| formula | symmetry | system | method | remark | result | measured |
|---|---|---|---|---|---|---|
| PtCuAl2 | P2/m | +1.5% biaxial strain in the (001) plane | GGA-PBEsol | - | density of states within about 0.2 eV of the Fermi energy 0.328 states/eV per atom; mean Fermi velocity ⟨vF⟩ 7.348 10⁵ m/s; strain energy 5.211 meV/atom; mean in-plane normal stress in the tension-positive convention 3.988 GPa | - |
| lonsdaleite (C) | P63/mmc | - | GGA-PBE | - | arithmetic mean of the Voigt and Reuss shear moduli 523.5 GPa; Hill Young's modulus EH 1120 GPa; elastic stiffness constant C11 1182 GPa; elastic stiffness constant C12 95.87 GPa; elastic stiffness constant C13 14.02 GPa | C (diamond, Fd-3m): shear modulus 530.6 GPa (300 K), Young's modulus 1000 GPa (type IIa) |
| w-BN | No. 186 | - | GGA-PBEsol | - | min. optical phonon freq. at Γ (imag. as negative) 468.6 cm-1; ε∞ (isotropic average) 4.644 | BN (phase not stated): electronic permittivity 4.5 |
| monoclinic InGaAl2N4 | No. 6 | +1.2% biaxial strain in the (010) plane | HSE06@PBE | - | calculated E_gap 2.67 eV | - |
| vacancy-ordered double perovskite Rb2SnCl6 | - | +3% uniaxial strain along [110] | AM05 | - | average electron effective mass 0.58 mₑ | - |
| orthorhombic ScPb2TaO6 | No. 25 | -1% uniaxial strain along [001] | GGA-PBE | - | average electron effective mass 0.34 mₑ | - |
| orthorhombic SnSe | No. 62 | +1.5% uniaxial strain along [010] | LDA (VWN) | doubtful | orientationally averaged effective hole mass (harmonic average) 0.245 mₑ | unstrained SnSe (orthorhombic, distorted NaCl, Pnma): hole mass 0.15 m_e |
| ZnP4 | P21/c | - | r²SCAN | - | Zn-site bond length averaged over the 6 nearest neighbours 2.624 Å | - |